Simulation summary

crystal; symmetry; system; theory; remark; result
Ru2ScP2; I4/mmm; neutral scandium vacancy, 25 atoms/cell; DFT (PBEsol); -; near-Fermi-level density of states (DOS, window half-width ≈ 0.4 eV) 0.410 states/eV per atom
Ni6Pt5Co; Immm; -; r2SCAN meta-GGA; -; "near-Fermi-level density of states (DOS, window half-width ≈ 0.4 eV) 1.047 states/eV per atom; spin polarisation near the Fermi level -61.92 %; maximum spin magnetic moment on a single atom 2.136 μB"
Sc3C2Sb; P63/mmc; hafnium dopant on a scandium site (3-fold site), 1 of 18 replaced; r2SCAN-L; doubtful: the cells may differ in a second way, such as a distortion that only some of them made, so their differences needn't come from the stated change; near-Fermi-level density of states (DOS, window half-width ≈ 0.4 eV) 0.396 states/eV per atom
Ag2Cu3In; P3m1; Zn substituting for Ag (site 3 of 4), 1 in 16; HSE06 hybrid DFT; -; near-Fermi-level density of states (DOS, window half-width ≈ 0.4 eV) 0.260 states/eV per atom
PdCuIn4; I422; Au substituting for Pd, 12.5% Au; r2SCAN+SOC; -; near-Fermi-level density of states (DOS, window half-width ≈ 0.4 eV) 0.385 states/eV per atom
In8Ir2CaSr; Pmm2; -; DFT (PBEsol); -; "near-Fermi-level density of states (DOS, window half-width ≈ 0.4 eV) 0.281 states/eV per atom; E_mix (ref. SrIrIn4 and CaIrIn4, both Pmma) 1.433 meV/atom"
AlTa5Si2; I4/mcm; -; r2SCAN meta-GGA; -; near-Fermi-level density of states (DOS, window half-width ≈ 0.4 eV) 0.247 states/eV per atom
infinite-layer CuCaO2; -; -; HISS; -; near-Fermi-level density of states (DOS, window half-width ≈ 0.4 eV) 0.137 states/eV per atom
In3La9O2; P-3m1; scandium dopant on an indium site (site 2 of 2), 1 of 6 replaced; DFT (PBEsol); -; near-Fermi-level density of states (DOS, window half-width ≈ 0.4 eV) 1.097 states/eV per atom
InZrY2O; P4/mmm; -; r2SCAN meta-GGA; -; near-Fermi-level density of states (DOS, window half-width ≈ 0.4 eV) 0.658 states/eV per atom
La2YP2; P4/mbm; -; r2SCAN meta-GGA; -; near-Fermi-level density of states (DOS, window half-width ≈ 0.4 eV) 0.743 states/eV per atom
La4SbTe7; P-4m2; -; HSE06 hybrid DFT; doubtful; near-Fermi-level density of states (DOS, window half-width ≈ 0.4 eV) 0.151 states/eV per atom
InAg3; Pmmn; -; SG4; -; near-Fermi-level density of states (DOS, window half-width ≈ 0.4 eV) 0.297 states/eV per atom
Zn2Mg9Sr3; Immm; neutral magnesium on the zinc site, 42 atoms/cell; DFT (PBEsol); -; near-Fermi-level density of states (DOS, window half-width ≈ 0.4 eV) 0.623 states/eV per atom
Ag3As2O8; P-1; neutral Li interstitial, 26-atom cell; optPBE-vdW; -; near-Fermi-level density of states (DOS, window half-width ≈ 0.4 eV) 0.311 states/eV per atom
PtFe2B2; P4/mbm; -; DFT-LDA; -; "near-Fermi-level density of states (DOS, window half-width ≈ 0.4 eV) 0.846 states/eV per atom; spin polarisation near the Fermi level -29.27 %; maximum spin magnetic moment on a single atom 1.871 μB"